Computed values

orthorhombic Pb3O2(SO3) (Cmc21, orthorhombic) / r2SCAN+rVV10 / Pb 6s electron count per atom (filled states) 1.7 / DOS-weighted average of E − E_VBM over occupied Pb 6s states -5.91 eV / Pb 6p electron count per atom (filled states) 1.1 / DOS-weighted average of E − E_VBM over occupied Pb 6p states -2.91 eV / S 3p electron count per atom (filled states) 2.1 / DOS-weighted average of E − E_VBM over occupied S 3p states -5.51 eV
orthorhombic NaMg2IO6 (Pnnm, orthorhombic) / r2SCAN meta-GGA / I 5p electron count per atom (filled states) 1.4 / DOS-weighted average of E − E_VBM over occupied I 5p states -6.11 eV / O 2p electron count per atom (filled states) 5.2 / DOS-weighted average of E − E_VBM over occupied O 2p states -2.38 eV
tetragonal Sr2Cu4GaSn3 (P-4m2, tetragonal) / r2SCAN meta-GGA / Cu 3d electron count per atom (filled states) 9.7 / occupied Cu 3d band center relative to the Fermi level -3.18 eV / Ga 4s electron count per atom (filled states) 1.5 / occupied Ga 4s band center relative to the Fermi level -5.93 eV / Ga 4p electron count per atom (filled states) 2.5 / occupied Ga 4p band center relative to the Fermi level -2.67 eV
Ca2PdCu4Ge3 (P-4m2) / r2SCAN meta-GGA / Ge 4p electron count per atom (filled states) 3.6 / occupied Ge 4p band center relative to the Fermi level -2.94 eV
rhombohedral Li12UN6 (R-3, rhombohedral) / r2SCAN meta-GGA / U 6d electron count per atom (filled states) 2.2 / DOS-weighted average of E − E_VBM over occupied U 6d states -2.58 eV / U 5f electron count per atom (filled states) 2.7 / DOS-weighted average of E − E_VBM over occupied U 5f states -1.06 eV / N 2p electron count per atom (filled states) 4.5 / DOS-weighted average of E − E_VBM over occupied N 2p states -1.42 eV
orthorhombic NaFe(PO4)F (Pbcn, orthorhombic) / r2SCAN+U / Fe 3d electron count per atom (filled states) 5.6 / DOS-weighted average of E − E_VBM over occupied Fe 3d states -5.81 eV / P 3p electron count per atom (filled states) 1.1 / DOS-weighted average of E − E_VBM over occupied P 3p states -4.79 eV / O 2p electron count per atom (filled states) 5.1 / DOS-weighted average of E − E_VBM over occupied O 2p states -2.65 eV
Sr3Mg9Ag2 (Immm) / r2SCAN meta-GGA / Ag 4d electron count per atom (filled states) 9.9 / occupied Ag 4d band center relative to the Fermi level -5.01 eV
Ag4AuZn10 (C2/m) / r2SCAN meta-GGA / Ag 4d electron count per atom (filled states) 9.9 / occupied Ag 4d band center relative to the Fermi level -5.34 eV / Au 5d electron count per atom (filled states) 9.8 / occupied Au 5d band center relative to the Fermi level -5.06 eV / Zn 3d electron count per atom (filled states) 10 / occupied Zn 3d band center relative to the Fermi level -7.63 eV
monoclinic Ac2ZnFeO6 (C2/m, monoclinic) / r2SCAN+U / Zn 3d electron count per atom (filled states) 9.8 / occupied Zn 3d band center relative to the Fermi level -5.63 eV / Fe 3d electron count per atom (filled states) 5.6 / occupied Fe 3d band center relative to the Fermi level -6.14 eV / Ac 6d electron count per atom (filled states) 1.1 / occupied Ac 6d band center relative to the Fermi level -3.44 eV
monoclinic Gd(HF)(BF4)2F (P21/m, monoclinic) / r2SCAN meta-GGA / Gd 5d electron count per atom (filled states) 0.9 / DOS-weighted average of E − E_VBM over occupied Gd 5d states -2.87 eV / Gd 4f electron count per atom (filled states) 7.0 / DOS-weighted average of E − E_VBM over occupied Gd 4f states -1.01 eV / B 2p electron count per atom (filled states) 0.8 / DOS-weighted average of E − E_VBM over occupied B 2p states -4.61 eV
orthorhombic CaCuScSe3 (Cmcm, orthorhombic) / r2SCAN meta-GGA / Cu 3d electron count per atom (filled states) 9.7 / DOS-weighted average of E − E_VBM over occupied Cu 3d states -2.30 eV / Sc 3d electron count per atom (filled states) 1.7 / Se 4p electron count per atom (filled states) 5.0 / DOS-weighted average of E − E_VBM over occupied Se 4p states -3.16 eV
BaAl2(P2O7)2 (P-1) / r2SCAN meta-GGA / Ba 5p electron count per atom (filled states) 5.9 / DOS-weighted average of E − E_VBM over occupied Ba 5p states -10.34 eV / Al 3p electron count per atom (filled states) 0.8 / DOS-weighted average of E − E_VBM over occupied Al 3p states -5.48 eV / P 3p electron count per atom (filled states) 1.1 / DOS-weighted average of E − E_VBM over occupied P 3p states -5.42 eV
trigonal RbMgPuBr6 (P-31c, trigonal) / r2SCAN+U / Rb 4p electron count per atom (filled states) 6.0 / DOS-weighted average of E − E_VBM over occupied Rb 4p states -9.99 eV / Pu 6d electron count per atom (filled states) 1.8 / Pu 5f electron count per atom (filled states) 5.2 / DOS-weighted average of E − E_VBM over occupied Pu 5f states -0.58 eV / Br 4p electron count per atom (filled states) 5.5
monoclinic Ag2AuSbTe4 (P2/m, monoclinic) / r2SCAN+rVV10 / Sb 5p electron count per atom (filled states) 2.8 / Te 5s electron count per atom (filled states) 1.9 / occupied Te 5s band center relative to the Fermi level -11.58 eV / Te 5p electron count per atom (filled states) 4.4 / occupied Te 5p band center relative to the Fermi level -3.18 eV
monoclinic Y8CoSn2 (C2/m, monoclinic) / r2SCAN meta-GGA / Y 4d electron count per atom (filled states) 2.0 / occupied Y 4d band center relative to the Fermi level -1.32 eV / Co 3d electron count per atom (filled states) 7.9 / occupied Co 3d band center relative to the Fermi level -1.81 eV / Sn 5s electron count per atom (filled states) 1.4 / occupied Sn 5s band center relative to the Fermi level -7.54 eV
monoclinic La8CoAu2 (C2/m, monoclinic) / r2SCAN meta-GGA / La 5d electron count per atom (filled states) 2.3 / occupied La 5d band center relative to the Fermi level -1.28 eV / La 4f electron count per atom (filled states) 0.1 / occupied La 4f band center relative to the Fermi level -1.05 eV / Co 3d electron count per atom (filled states) 7.7 / occupied Co 3d band center relative to the Fermi level -1.96 eV
cubic Cs2KCuCl6 (Fm-3m, cubic) / r2SCAN+rVV10 / Cs 5p electron count per atom (filled states) 6.0 / DOS-weighted average of E − E_VBM over occupied Cs 5p states -5.97 eV / K 3p electron count per atom (filled states) 6.0 / DOS-weighted average of E − E_VBM over occupied K 3p states -11.39 eV / Cu 3d electron count per atom (filled states) 9.1 / DOS-weighted average of E − E_VBM over occupied Cu 3d states -3.20 eV
orthorhombic TiFeSb (Pnma, orthorhombic) / r2SCAN meta-GGA / Sb 5p electron count per atom (filled states) 3.9 / occupied Sb 5p band center relative to the Fermi level -4.32 eV
rhombohedral Ba2Rh3IrO12 (R3m, rhombohedral) / r2SCAN meta-GGA / Ba 5p electron count per atom (filled states) 5.9 / occupied Ba 5p band center relative to the Fermi level -11.89 eV / Rh 4d electron count per atom (filled states) 6.8 / occupied Rh 4d band center relative to the Fermi level -3.73 eV / Ir 5d electron count per atom (filled states) 6.1 / occupied Ir 5d band center relative to the Fermi level -5.07 eV
Cs2NaCrH6 (P-3m1) / r2SCAN meta-GGA / Cs 5p electron count per atom (filled states) 6.0 / DOS-weighted average of E − E_VBM over occupied Cs 5p states -7.91 eV / Cr 3d electron count per atom (filled states) 4.9 / DOS-weighted average of E − E_VBM over occupied Cr 3d states -0.65 eV / H 1s electron count per atom (filled states) 1.4 / DOS-weighted average of E − E_VBM over occupied H 1s states -1.51 eV
Fr2Pb2Ge2O7 (P-3m1) / r2SCAN meta-GGA / Ge 4p electron count per atom (filled states) 1.0 / DOS-weighted average of E − E_VBM over occupied Ge 4p states -3.54 eV / O 2p electron count per atom (filled states) 5.1 / DOS-weighted average of E − E_VBM over occupied O 2p states -1.79 eV
Cr2MoSiO6 (P1) / r2SCAN+U / O 2p electron count per atom (filled states) 5.1 / DOS-weighted average of E − E_VBM over occupied O 2p states -6.21 eV
hexagonal Ta3AsS3 (P63/m, hexagonal) / r2SCAN meta-GGA / S 3p electron count per atom (filled states) 4.4 / occupied S 3p band center relative to the Fermi level -4.59 eV
hexagonal Ba3Zn2Ga4 (P-6m2, hexagonal) / r2SCAN meta-GGA / Ga 4p electron count per atom (filled states) 2.8 / occupied Ga 4p band center relative to the Fermi level -1.91 eV